Relaxed structures from a DFT study of vanadium on Mo's site beside O on Se's site in free-standing monolayer 2H-MoSe2

They can include metastable forms and reference structures, such as a clean host or a free molecule. Learned potentials proposed many of the starting structures, and made any amorphous part.

A slab (Mo35OSe71V, charge +2, net moment 1 μB), relaxed in r2SCAN+rVV10:
108
Lattice="19.822 0 0 -9.911 17.1663 0 0 0 19" pbc="T T F"
Se 0 1.889 7.693
Se 3.298 1.915 7.917
Se 16.52 1.919 7.911
Se -1.664 4.758 7.915
Se 1.663 4.766 7.908
Se -0.001 7.636 7.94
Se -4.942 16.206 7.945
Se 6.607 1.913 7.972
Se 9.912 1.911 7.981
Se 13.215 1.913 7.97
Se 4.964 4.771 7.955
Se 8.26 4.772 7.983
Se 11.562 4.772 7.982
Se 14.859 4.771 7.958
Se -3.306 7.628 7.962
Se 3.306 7.628 7.965
Se 6.612 7.631 7.981
Se 9.911 7.63 7.991
Se 13.21 7.631 7.982
Se -4.959 10.486 7.982
Se -1.654 10.491 7.971
Se 1.655 10.491 7.97
Se 4.959 10.487 7.984
Se 8.261 10.491 7.983
Se 11.562 10.492 7.986
Se -6.601 13.348 7.961
Se 0.001 13.35 7.975
Se 6.601 13.348 7.961
Se -3.3 13.35 7.977
Se 3.301 13.351 7.975
Se 9.912 13.358 7.972
Se -8.289 16.234 7.98
Se -1.648 16.216 7.973
Se 1.65 16.215 7.973
Se 4.948 16.21 7.951
Se 8.288 16.232 7.969
V -0.014 0.173 9.536
Mo -1.544 2.792 9.498
Mo 1.541 2.812 9.495
Mo 3.319 0.014 9.588
Mo 6.598 0.001 9.625
Mo 9.912 0 9.637
Mo 13.222 0.003 9.625
Mo 16.52 0.028 9.583
Mo 4.922 2.863 9.61
Mo 8.256 2.864 9.639
Mo 11.568 2.865 9.639
Mo 14.896 2.86 9.61
Mo 0.001 5.699 9.569
Mo 3.299 5.698 9.604
Mo 6.598 5.72 9.637
Mo 9.912 5.719 9.648
Mo 13.222 5.72 9.638
Mo 16.524 5.706 9.605
Mo -4.951 8.572 9.637
Mo -1.646 8.57 9.619
Mo 1.644 8.573 9.619
Mo 4.953 8.571 9.637
Mo 8.257 8.587 9.648
Mo 11.565 8.586 9.648
Mo -3.305 11.441 9.636
Mo 0.001 11.437 9.632
Mo 3.303 11.444 9.636
Mo -6.609 11.455 9.64
Mo 6.613 11.454 9.64
Mo 9.909 11.453 9.642
Mo -8.24 14.307 9.619
Mo -4.965 14.313 9.626
Mo -1.649 14.31 9.634
Mo 1.652 14.309 9.634
Mo 4.963 14.309 9.625
Mo 8.241 14.311 9.618
O 0.005 1.87 10.475
Se 3.197 1.917 11.226
Se 16.622 1.92 11.233
Se -1.608 4.674 11.213
Se 1.608 4.68 11.217
Se -8.327 16.309 11.188
Se 8.328 16.305 11.192
Se 6.576 1.912 11.28
Se 9.912 1.908 11.298
Se 13.246 1.911 11.283
Se 4.93 4.756 11.282
Se 8.25 4.767 11.302
Se 11.572 4.767 11.304
Se 14.892 4.756 11.28
Se -3.285 7.601 11.282
Se 0 7.586 11.264
Se 3.285 7.6 11.279
Se 6.601 7.625 11.303
Se 9.911 7.629 11.307
Se 13.222 7.625 11.303
Se -4.954 10.485 11.296
Se -1.65 10.476 11.288
Se 1.651 10.476 11.29
Se 4.954 10.486 11.294
Se 8.259 10.5 11.306
Se 11.564 10.5 11.304
Se 0.001 13.348 11.293
Se -6.607 13.37 11.298
Se -3.308 13.357 11.289
Se 3.308 13.358 11.291
Se 6.608 13.371 11.296
Se 9.911 13.386 11.282
Se -4.974 16.227 11.279
Se -1.659 16.219 11.292
Se 1.662 16.218 11.293
Se 4.983 16.232 11.27

A slab (Mo35OSe71V, charge +2, net moment 3 μB), relaxed in r2SCAN+rVV10:
108
Lattice="19.822 0 0 -9.911 17.1663 0 0 0 19" pbc="T T F"
Se 0.001 1.894 7.697
Se 3.298 1.919 7.916
Se 16.525 1.919 7.916
Se -1.663 4.763 7.913
Se 1.663 4.763 7.913
Se -0.001 7.634 7.94
Se -4.945 16.211 7.947
Se 4.945 16.211 7.945
Se 6.605 1.916 7.969
Se 9.911 1.914 7.977
Se 13.217 1.916 7.969
Se 4.963 4.772 7.957
Se 8.26 4.773 7.98
Se 11.561 4.772 7.98
Se 14.858 4.772 7.958
Se -3.307 7.627 7.962
Se 3.306 7.627 7.961
Se 6.611 7.631 7.977
Se 9.911 7.63 7.987
Se 13.21 7.631 7.978
Se -4.96 10.486 7.98
Se -1.656 10.49 7.967
Se 1.654 10.49 7.967
Se 4.959 10.486 7.978
Se 8.26 10.491 7.98
Se 11.56 10.491 7.981
Se -6.602 13.348 7.961
Se 6.601 13.349 7.959
Se -3.302 13.351 7.971
Se -0.001 13.351 7.969
Se 3.301 13.352 7.97
Se 9.911 13.359 7.967
Se -8.287 16.233 7.974
Se -1.65 16.218 7.969
Se 1.649 16.218 7.969
Se 8.29 16.234 7.977
V 0.001 0.171 9.538
Mo -1.542 2.807 9.5
Mo 1.542 2.807 9.501
Mo 3.311 0.019 9.587
Mo 6.598 0.005 9.622
Mo 9.91 0.004 9.632
Mo 13.224 0.005 9.621
Mo 16.51 0.019 9.587
Mo 4.924 2.862 9.61
Mo 8.254 2.865 9.636
Mo 11.567 2.865 9.636
Mo 14.898 2.862 9.61
Mo -0.001 5.698 9.571
Mo 3.298 5.703 9.605
Mo 6.6 5.722 9.635
Mo 9.91 5.72 9.644
Mo 13.221 5.722 9.635
Mo 16.524 5.702 9.605
Mo -1.647 8.571 9.618
Mo 1.646 8.571 9.617
Mo 4.951 8.572 9.634
Mo 8.256 8.586 9.643
Mo 11.564 8.586 9.644
Mo 14.869 8.572 9.635
Mo -3.304 11.443 9.632
Mo -0.001 11.439 9.627
Mo 3.303 11.443 9.63
Mo -6.613 11.452 9.636
Mo 6.611 11.453 9.635
Mo 9.91 11.455 9.638
Mo -8.244 14.309 9.618
Mo -4.963 14.313 9.623
Mo -1.651 14.31 9.629
Mo 1.65 14.31 9.628
Mo 4.963 14.313 9.621
Mo 8.244 14.309 9.616
O 0 1.873 10.477
Se 3.199 1.919 11.231
Se 16.624 1.918 11.231
Se -1.608 4.679 11.218
Se 1.608 4.68 11.218
Se -8.325 16.304 11.192
Se 8.326 16.305 11.19
Se 6.577 1.913 11.28
Se 9.911 1.909 11.295
Se 13.244 1.912 11.279
Se 4.932 4.759 11.28
Se 8.25 4.768 11.3
Se 11.57 4.767 11.3
Se 14.889 4.757 11.28
Se -3.287 7.602 11.279
Se 0 7.589 11.263
Se 3.286 7.603 11.279
Se 6.6 7.627 11.3
Se 9.91 7.63 11.303
Se 13.22 7.626 11.301
Se -4.954 10.487 11.291
Se -1.651 10.477 11.285
Se 1.65 10.478 11.284
Se 4.953 10.487 11.29
Se 8.258 10.499 11.3
Se 11.562 10.499 11.301
Se 0 13.349 11.287
Se -6.607 13.37 11.292
Se -3.308 13.358 11.285
Se 3.307 13.358 11.284
Se 6.606 13.37 11.292
Se 9.91 13.384 11.283
Se -4.976 16.23 11.273
Se -1.66 16.219 11.287
Se 1.659 16.219 11.286
Se 4.976 16.229 11.273

A slab (Mo35OSe71V, charge +1), relaxed in r2SCAN+rVV10:
108
Lattice="19.822 0 0 -9.911 17.1663 0 0 0 19" pbc="T T F"
Se 0 1.866 7.698
Se 3.312 1.919 7.911
Se 16.51 1.919 7.912
Se -1.659 4.75 7.915
Se 1.66 4.75 7.915
Se 0.001 7.636 7.94
Se 6.608 1.91 7.974
Se 9.912 1.913 7.984
Se 13.215 1.91 7.975
Se 4.967 4.773 7.959
Se 8.264 4.77 7.982
Se 11.559 4.769 7.982
Se 14.856 4.773 7.959
Se -3.307 7.623 7.962
Se 3.309 7.624 7.963
Se 6.611 7.629 7.98
Se 9.911 7.631 7.991
Se 13.212 7.629 7.979
Se -4.959 10.489 7.982
Se -1.651 10.491 7.968
Se 1.654 10.491 7.969
Se 4.96 10.489 7.984
Se 8.265 10.493 7.987
Se 11.557 10.493 7.985
Se -6.594 13.346 7.961
Se 6.595 13.346 7.964
Se -3.3 13.351 7.974
Se 0.001 13.355 7.976
Se 3.303 13.351 7.977
Se 9.911 13.375 7.978
Se -8.293 16.235 7.992
Se -4.945 16.214 7.954
Se -1.645 16.215 7.972
Se 1.647 16.214 7.973
Se 4.945 16.214 7.956
Se 8.292 16.235 7.993
Mo -1.568 2.788 9.498
Mo 1.568 2.788 9.497
Mo 3.303 0.027 9.586
Mo 9.911 0.001 9.637
Mo 13.213 -0.001 9.628
Mo 16.52 0.027 9.588
V 0 0.223 9.564
Mo 4.928 2.869 9.61
Mo 8.252 2.863 9.639
Mo 11.571 2.864 9.639
Mo 14.895 2.869 9.611
Mo -3.29 5.696 9.601
Mo 0.001 5.701 9.569
Mo 3.291 5.695 9.602
Mo 6.607 5.72 9.635
Mo 9.911 5.722 9.646
Mo 13.216 5.72 9.635
Mo -4.952 8.574 9.633
Mo -1.649 8.571 9.614
Mo 1.651 8.571 9.615
Mo 4.953 8.574 9.634
Mo 8.254 8.586 9.646
Mo 11.569 8.586 9.645
Mo -3.299 11.442 9.632
Mo 0.001 11.44 9.629
Mo 3.301 11.442 9.634
Mo 6.618 11.451 9.64
Mo 9.912 11.468 9.643
Mo 13.205 11.451 9.637
Mo -8.224 14.299 9.626
Mo -4.961 14.314 9.625
Mo -1.653 14.31 9.632
Mo 1.655 14.31 9.634
Mo 4.962 14.315 9.628
Mo 8.225 14.299 9.628
Mo -3.301 17.165 9.626
O 0 1.856 10.477
Se 3.208 1.925 11.235
Se 16.614 1.926 11.236
Se -1.603 4.674 11.209
Se 1.604 4.674 11.209
Se -8.322 16.298 11.183
Se 8.323 16.299 11.184
Se 6.577 1.909 11.279
Se 9.911 1.91 11.295
Se 13.245 1.91 11.281
Se 4.933 4.761 11.277
Se 8.253 4.766 11.3
Se 11.57 4.767 11.3
Se 14.89 4.762 11.277
Se -3.286 7.599 11.273
Se 0 7.59 11.256
Se 3.287 7.598 11.274
Se 6.598 7.623 11.299
Se 9.912 7.631 11.302
Se 13.225 7.624 11.298
Se -4.952 10.486 11.288
Se -1.647 10.474 11.283
Se 1.648 10.474 11.284
Se 4.953 10.486 11.29
Se 8.262 10.498 11.302
Se 11.562 10.498 11.3
Se 0 13.35 11.287
Se -6.594 13.362 11.298
Se -3.306 13.355 11.286
Se 3.307 13.355 11.289
Se 6.596 13.362 11.301
Se 9.912 13.393 11.286
Se -4.975 16.235 11.271
Se -1.655 16.216 11.293
Se 1.655 16.216 11.294
Se 4.975 16.236 11.273

A slab (Mo35OSe71V, charge +1, net moment 2 μB), relaxed in r2SCAN+rVV10:
108
Lattice="19.822 0 0 -9.911 17.1663 0 0 0 19" pbc="T T F"
Se 0 1.889 7.695
Se 3.305 1.922 7.914
Se 16.524 1.915 7.917
Se -1.661 4.767 7.905
Se 1.664 4.754 7.915
Se 0 7.636 7.941
Se 4.94 16.208 7.947
Se 6.607 1.912 7.971
Se 9.908 1.913 7.983
Se 13.217 1.914 7.972
Se 4.963 4.773 7.96
Se 8.262 4.772 7.984
Se 11.56 4.769 7.985
Se 14.856 4.771 7.956
Se -3.307 7.625 7.964
Se 3.309 7.627 7.962
Se 6.611 7.629 7.984
Se 9.91 7.631 7.991
Se 13.211 7.632 7.981
Se -4.96 10.488 7.981
Se -1.653 10.493 7.97
Se 1.655 10.489 7.972
Se 4.957 10.487 7.983
Se 8.262 10.492 7.987
Se 11.561 10.49 7.984
Se 6.601 13.346 7.965
Se -6.6 13.35 7.965
Se -3.301 13.35 7.974
Se -0.002 13.353 7.975
Se 3.303 13.351 7.977
Se 9.908 13.36 7.971
Se -8.289 16.231 7.967
Se -4.949 16.214 7.951
Se -1.648 16.217 7.974
Se 1.648 16.215 7.976
Se 8.291 16.236 7.983
V 0.021 0.178 9.537
Mo -1.548 2.818 9.494
Mo 1.547 2.79 9.5
Mo 3.296 0.028 9.581
Mo 6.6 0.001 9.624
Mo 9.912 0.004 9.637
Mo 13.222 0.005 9.625
Mo 16.505 0.011 9.588
Mo 4.93 2.864 9.611
Mo 8.251 2.866 9.639
Mo 11.568 2.86 9.639
Mo 14.901 2.864 9.609
Mo 0.002 5.698 9.567
Mo 3.293 5.705 9.605
Mo 6.602 5.718 9.637
Mo 9.912 5.722 9.647
Mo 13.22 5.723 9.635
Mo 16.526 5.694 9.602
Mo -4.951 8.575 9.634
Mo -1.648 8.574 9.617
Mo 1.649 8.567 9.617
Mo 4.952 8.574 9.636
Mo 8.256 8.587 9.647
Mo 11.565 8.584 9.646
Mo -3.304 11.442 9.633
Mo 0.001 11.44 9.63
Mo 3.303 11.443 9.635
Mo 6.61 11.45 9.64
Mo -6.614 11.452 9.638
Mo 9.914 11.457 9.641
Mo -8.246 14.311 9.617
Mo -4.958 14.313 9.624
Mo -1.654 14.31 9.633
Mo 1.65 14.306 9.633
Mo 4.965 14.315 9.626
Mo 8.243 14.309 9.62
O -0.011 1.869 10.474
Se 3.203 1.922 11.23
Se 16.626 1.917 11.224
Se -1.606 4.683 11.216
Se 1.606 4.673 11.213
Se -8.327 16.303 11.191
Se 8.327 16.31 11.187
Se 6.576 1.909 11.282
Se 9.908 1.91 11.296
Se 13.248 1.913 11.28
Se 4.929 4.758 11.278
Se 8.252 4.768 11.302
Se 11.572 4.765 11.299
Se 14.89 4.758 11.277
Se -3.286 7.598 11.274
Se -0.001 7.587 11.258
Se 3.287 7.601 11.28
Se 6.6 7.624 11.3
Se 9.91 7.631 11.305
Se 13.224 7.626 11.299
Se -4.954 10.488 11.291
Se -1.649 10.477 11.285
Se 1.65 10.474 11.284
Se 4.951 10.486 11.294
Se 8.261 10.5 11.301
Se 11.564 10.498 11.302
Se -0.002 13.349 11.29
Se -6.606 13.372 11.29
Se -3.308 13.355 11.287
Se 3.309 13.358 11.287
Se 6.607 13.368 11.294
Se 9.91 13.386 11.283
Se -4.985 16.235 11.268
Se -1.66 16.219 11.29
Se 1.659 16.217 11.289
Se 4.972 16.229 11.277

A slab (Mo35OSe71V, net moment 1 μB), relaxed in r2SCAN+rVV10:
108
Lattice="19.822 0 0 -9.911 17.1663 0 0 0 19" pbc="T T F"
Se 0 1.879 7.695
Se 3.304 1.92 7.914
Se 16.519 1.92 7.913
Se -1.66 4.753 7.913
Se 1.66 4.753 7.913
Se 0 7.634 7.943
Se 6.605 1.911 7.975
Se 9.911 1.912 7.987
Se 13.217 1.911 7.974
Se 4.964 4.771 7.961
Se 8.261 4.77 7.987
Se 11.56 4.77 7.987
Se 14.858 4.772 7.96
Se -3.306 7.623 7.966
Se 3.306 7.623 7.966
Se 6.61 7.63 7.985
Se 9.911 7.631 7.994
Se 13.212 7.63 7.985
Se -4.958 10.488 7.985
Se -1.654 10.491 7.974
Se 1.653 10.491 7.973
Se 4.958 10.488 7.984
Se 8.261 10.492 7.988
Se 11.561 10.492 7.988
Se -6.599 13.35 7.967
Se 6.6 13.35 7.966
Se -3.302 13.352 7.979
Se 0 13.353 7.979
Se 3.302 13.352 7.978
Se 9.911 13.363 7.976
Se -8.293 16.236 7.976
Se -4.948 16.212 7.953
Se -1.649 16.215 7.978
Se 1.649 16.215 7.977
Se 4.948 16.212 7.952
Se 8.293 16.236 7.976
V 0 0.192 9.538
Mo -1.554 2.795 9.498
Mo 1.554 2.795 9.498
Mo 3.301 0.024 9.583
Mo 6.6 0.001 9.627
Mo 9.911 0.002 9.639
Mo 13.222 0.001 9.626
Mo 16.521 0.025 9.582
Mo 4.927 2.866 9.611
Mo 8.251 2.862 9.641
Mo 11.571 2.862 9.641
Mo 14.896 2.866 9.61
Mo 0 5.697 9.568
Mo 3.292 5.697 9.605
Mo 6.602 5.72 9.638
Mo 9.911 5.722 9.649
Mo 13.22 5.72 9.637
Mo 16.53 5.697 9.604
Mo -4.95 8.574 9.636
Mo -1.648 8.57 9.618
Mo 1.648 8.57 9.618
Mo 4.95 8.575 9.637
Mo 8.257 8.586 9.648
Mo 11.565 8.586 9.648
Mo -3.303 11.443 9.635
Mo 0 11.44 9.632
Mo 3.303 11.443 9.635
Mo -6.611 11.452 9.64
Mo 6.61 11.452 9.64
Mo 9.911 11.457 9.642
Mo -8.241 14.31 9.621
Mo -4.961 14.315 9.627
Mo -1.652 14.308 9.635
Mo 1.652 14.308 9.635
Mo 4.962 14.315 9.626
Mo 8.24 14.31 9.62
O 0 1.861 10.478
Se 3.199 1.921 11.23
Se 16.622 1.922 11.23
Se -1.604 4.672 11.213
Se 1.604 4.672 11.214
Se -8.33 16.308 11.187
Se 8.331 16.308 11.186
Se 6.573 1.91 11.281
Se 9.911 1.909 11.296
Se 13.249 1.91 11.28
Se 4.929 4.758 11.278
Se 8.251 4.766 11.301
Se 11.572 4.765 11.3
Se 14.892 4.757 11.278
Se -3.285 7.597 11.276
Se 0 7.585 11.258
Se 3.285 7.597 11.276
Se 6.598 7.625 11.299
Se 9.911 7.631 11.305
Se 13.224 7.625 11.299
Se -4.952 10.487 11.292
Se -1.649 10.475 11.284
Se 1.649 10.475 11.284
Se 4.952 10.487 11.292
Se 8.259 10.5 11.301
Se 11.563 10.5 11.301
Se 0 13.349 11.29
Se -6.605 13.371 11.293
Se -3.308 13.357 11.288
Se 3.309 13.357 11.287
Se 6.606 13.371 11.293
Se 9.911 13.388 11.281
Se -4.984 16.235 11.271
Se -1.66 16.217 11.291
Se 1.66 16.217 11.291
Se 4.984 16.235 11.27

A slab (Mo35OSe71V, charge +1, net moment 2 μB), relaxed in HSE06:
108
Lattice="19.6876 0 0 -9.8438 17.05 0 0 0 19" pbc="T T F"
Se 0.003 1.896 7.707
Se 3.286 1.909 7.913
Se 16.415 1.897 7.937
Se -1.65 4.747 7.903
Se 1.657 4.728 7.916
Se 0.003 7.589 7.943
Se 6.563 1.901 7.974
Se 9.842 1.901 7.986
Se 13.126 1.9 7.978
Se 4.934 4.742 7.961
Se 8.207 4.739 7.986
Se 11.481 4.737 7.988
Se 14.756 4.738 7.957
Se -3.285 7.575 7.967
Se 3.289 7.576 7.965
Se 6.567 7.578 7.986
Se 9.843 7.578 7.993
Se 13.121 7.578 7.983
Se -4.926 10.417 7.983
Se -1.641 10.422 7.972
Se 1.644 10.421 7.975
Se 4.925 10.416 7.987
Se 8.205 10.418 7.991
Se 11.483 10.417 7.985
Se -6.553 13.255 7.963
Se -3.278 13.262 7.977
Se 0 13.263 7.979
Se 3.28 13.26 7.985
Se 6.552 13.252 7.968
Se 9.84 13.266 7.977
Se -8.224 16.119 7.965
Se -4.912 16.105 7.956
Se -1.637 16.107 7.977
Se 1.635 16.107 7.982
Se 4.897 16.093 7.951
Se 8.221 16.12 7.999
V 0.032 0.171 9.54
Mo -1.525 2.826 9.495
Mo 1.55 2.78 9.495
Mo 3.275 0.031 9.578
Mo 6.558 0.004 9.62
Mo 9.842 0.006 9.634
Mo 13.133 0.002 9.626
Mo 4.895 2.847 9.605
Mo 8.196 2.846 9.635
Mo 11.49 2.841 9.636
Mo 14.794 2.85 9.608
Mo 0 5.664 9.562
Mo 3.276 5.665 9.599
Mo 6.56 5.681 9.632
Mo 9.844 5.684 9.642
Mo 13.133 5.681 9.631
Mo 16.413 5.655 9.598
Mo -1.635 8.515 9.611
Mo 1.64 8.512 9.612
Mo 4.92 8.516 9.632
Mo 8.201 8.526 9.643
Mo 11.488 8.526 9.641
Mo 14.768 8.517 9.629
Mo -3.281 11.365 9.628
Mo 0 11.364 9.626
Mo 3.282 11.362 9.632
Mo 6.565 11.374 9.638
Mo 9.849 11.374 9.637
Mo 13.118 11.374 9.632
Mo -8.18 14.213 9.612
Mo -4.929 14.214 9.619
Mo -1.642 14.213 9.629
Mo 1.639 14.211 9.632
Mo 4.931 14.219 9.627
Mo 8.178 14.197 9.621
Mo 6.525 17.042 9.598
O -0.018 1.881 10.467
Se 3.185 1.912 11.222
Se 16.51 1.904 11.21
Se 1.599 4.647 11.202
Se -1.594 4.666 11.212
Se 0.002 7.539 11.246
Se -8.259 16.184 11.189
Se 8.258 16.191 11.188
Se 6.531 1.899 11.269
Se 9.841 1.898 11.286
Se 13.156 1.902 11.272
Se 4.9 4.728 11.266
Se 8.197 4.735 11.29
Se 11.493 4.735 11.288
Se 14.789 4.728 11.27
Se -3.265 7.549 11.26
Se 3.266 7.548 11.267
Se 6.556 7.571 11.289
Se 9.845 7.578 11.293
Se 13.134 7.573 11.287
Se -4.92 10.416 11.278
Se -1.639 10.406 11.272
Se 1.638 10.403 11.273
Se 4.919 10.412 11.284
Se 8.206 10.425 11.29
Se 11.487 10.424 11.29
Se -6.559 13.277 11.28
Se -3.287 13.266 11.275
Se -0.003 13.259 11.28
Se 3.284 13.263 11.278
Se 6.558 13.272 11.292
Se 9.847 13.29 11.27
Se -4.948 16.125 11.255
Se -1.65 16.109 11.28
Se 1.642 16.108 11.281
Se 4.923 16.111 11.282

A slab (Mo35OSe71V, charge +1), relaxed in HSE06:
108
Lattice="19.6876 0 0 -9.8438 17.05 0 0 0 19" pbc="T T F"
Se 0 1.846 7.707
Se 3.291 1.909 7.909
Se 16.396 1.908 7.909
Se -1.65 4.715 7.912
Se 1.65 4.715 7.912
Se 0 7.581 7.937
Se 6.563 1.899 7.973
Se 9.844 1.9 7.983
Se 13.124 1.899 7.973
Se 4.934 4.74 7.955
Se 8.207 4.738 7.979
Se 11.48 4.738 7.979
Se 14.753 4.74 7.955
Se -3.285 7.571 7.957
Se 3.285 7.571 7.957
Se 6.567 7.578 7.975
Se 9.844 7.579 7.987
Se 13.121 7.578 7.975
Se -4.926 10.417 7.98
Se -1.642 10.42 7.965
Se 1.642 10.421 7.965
Se 4.926 10.417 7.98
Se 8.209 10.423 7.982
Se 11.479 10.423 7.982
Se -6.544 13.254 7.954
Se -3.278 13.264 7.975
Se 0 13.265 7.974
Se 3.278 13.264 7.975
Se 6.543 13.254 7.954
Se 9.844 13.289 7.983
Se -8.232 16.127 8.004
Se -4.912 16.108 7.957
Se -1.635 16.107 7.972
Se 1.635 16.107 7.972
Se 4.912 16.108 7.957
Se 8.232 16.127 8.004
Mo -1.563 2.768 9.493
Mo 1.563 2.769 9.493
Mo 3.285 0.04 9.584
Mo 6.563 0 9.619
Mo 9.844 0.002 9.629
Mo 13.124 0 9.62
Mo 16.403 0.039 9.585
V 0 0.248 9.571
Mo 8.197 2.846 9.63
Mo 11.491 2.846 9.63
Mo 4.894 2.851 9.603
Mo 14.793 2.851 9.603
Mo 0 5.658 9.559
Mo 3.272 5.658 9.591
Mo 6.561 5.683 9.624
Mo 9.844 5.683 9.635
Mo 13.126 5.683 9.624
Mo 16.415 5.658 9.591
Mo -1.638 8.512 9.603
Mo 1.638 8.512 9.603
Mo 4.92 8.514 9.622
Mo 8.199 8.53 9.634
Mo 11.489 8.53 9.634
Mo 14.768 8.513 9.622
Mo -3.278 11.365 9.622
Mo 0 11.362 9.618
Mo 3.278 11.365 9.622
Mo 6.573 11.378 9.629
Mo 9.844 11.384 9.634
Mo 13.115 11.378 9.628
Mo -8.149 14.193 9.623
Mo -4.932 14.214 9.618
Mo -1.641 14.215 9.624
Mo 1.641 14.215 9.624
Mo 4.931 14.214 9.618
Mo 8.149 14.193 9.623
O 0 1.845 10.484
Se 3.19 1.92 11.228
Se 16.497 1.92 11.229
Se -1.596 4.644 11.195
Se 1.596 4.645 11.195
Se 0 7.537 11.237
Se -8.26 16.18 11.168
Se 8.26 16.18 11.168
Se 6.534 1.901 11.265
Se 9.844 1.899 11.279
Se 13.153 1.9 11.265
Se 4.9 4.732 11.261
Se 8.197 4.736 11.283
Se 11.491 4.736 11.284
Se 14.787 4.732 11.261
Se -3.264 7.546 11.255
Se 3.264 7.546 11.255
Se 6.554 7.573 11.281
Se 9.844 7.579 11.284
Se 13.134 7.573 11.281
Se -4.919 10.413 11.27
Se -1.637 10.403 11.265
Se 1.637 10.403 11.265
Se 4.919 10.413 11.27
Se 8.204 10.426 11.285
Se 11.483 10.426 11.284
Se -6.541 13.265 11.293
Se -3.282 13.265 11.27
Se 0 13.258 11.271
Se 3.282 13.265 11.27
Se 6.541 13.265 11.293
Se 9.844 13.301 11.267
Se -4.939 16.127 11.259
Se -1.644 16.108 11.278
Se 1.644 16.108 11.278
Se 4.939 16.127 11.259

A slab (Mo35OSe71V, charge +1), relaxed in HSE06:
108
Lattice="19.6876 0 0 -9.8438 17.05 0 0 0 19" pbc="T T F"
Se 0.008 1.885 7.711
Se 3.287 1.909 7.911
Se 16.411 1.899 7.929
Se -1.648 4.746 7.898
Se 1.657 4.727 7.911
Se 0.004 7.589 7.939
Se 4.904 16.095 7.947
Se 6.561 1.901 7.971
Se 9.841 1.901 7.98
Se 13.125 1.899 7.972
Se 4.932 4.742 7.958
Se 8.206 4.738 7.98
Se 11.481 4.737 7.981
Se 14.756 4.739 7.952
Se -3.285 7.577 7.961
Se 3.288 7.576 7.96
Se 6.566 7.578 7.98
Se 9.843 7.577 7.986
Se 13.121 7.578 7.976
Se -4.926 10.418 7.977
Se -1.642 10.424 7.966
Se 1.644 10.422 7.969
Se 4.926 10.416 7.981
Se 8.203 10.417 7.985
Se 11.482 10.416 7.981
Se -6.555 13.258 7.957
Se -3.281 13.265 7.974
Se 0 13.264 7.973
Se 3.281 13.261 7.979
Se 6.557 13.257 7.964
Se 9.844 13.262 7.976
Se -8.242 16.126 7.977
Se -4.919 16.107 7.951
Se -1.639 16.108 7.972
Se 1.636 16.108 7.976
Se 8.247 16.134 8.01
Mo -1.541 2.826 9.492
Mo 1.553 2.781 9.493
Mo 3.276 0.033 9.578
Mo 6.554 0.003 9.616
Mo 9.841 0.006 9.628
Mo 13.135 0.003 9.62
Mo 16.375 -0.001 9.593
V 0.045 0.201 9.559
Mo 4.894 2.849 9.602
Mo 8.196 2.845 9.63
Mo 11.489 2.842 9.629
Mo 14.795 2.848 9.602
Mo 0.002 5.662 9.559
Mo 3.273 5.665 9.596
Mo 6.559 5.681 9.627
Mo 9.844 5.683 9.636
Mo 13.132 5.682 9.624
Mo 16.415 5.657 9.591
Mo -1.635 8.516 9.605
Mo 1.641 8.514 9.607
Mo 4.919 8.516 9.626
Mo 8.201 8.525 9.637
Mo 11.487 8.524 9.634
Mo 14.767 8.517 9.622
Mo -6.568 11.375 9.627
Mo -3.282 11.366 9.622
Mo 0 11.365 9.62
Mo 3.283 11.364 9.626
Mo 6.565 11.373 9.632
Mo 9.845 11.37 9.633
Mo -8.181 14.197 9.614
Mo -4.934 14.219 9.615
Mo -1.641 14.214 9.623
Mo 1.64 14.212 9.625
Mo 4.933 14.22 9.622
Mo 8.183 14.194 9.622
O -0.017 1.857 10.461
Se 3.187 1.913 11.221
Se 16.505 1.908 11.209
Se 1.6 4.649 11.2
Se -1.595 4.669 11.206
Se 0.002 7.541 11.24
Se -8.264 16.185 11.183
Se 8.273 16.195 11.177
Se 6.531 1.899 11.264
Se 9.841 1.898 11.28
Se 13.154 1.901 11.265
Se 4.9 4.729 11.263
Se 8.196 4.735 11.284
Se 11.492 4.735 11.281
Se 14.789 4.73 11.262
Se -3.265 7.55 11.254
Se 3.266 7.55 11.262
Se 6.555 7.572 11.283
Se 9.845 7.577 11.287
Se 13.134 7.572 11.28
Se -4.919 10.416 11.272
Se -1.639 10.407 11.266
Se 1.638 10.406 11.267
Se 4.919 10.413 11.278
Se 8.202 10.422 11.286
Se 11.488 10.422 11.284
Se -6.556 13.274 11.281
Se -3.287 13.268 11.268
Se -0.002 13.26 11.273
Se 3.284 13.264 11.271
Se 6.558 13.271 11.289
Se 9.85 13.28 11.27
Se -4.95 16.126 11.255
Se -1.65 16.109 11.274
Se 1.643 16.109 11.274
Se 4.927 16.112 11.275
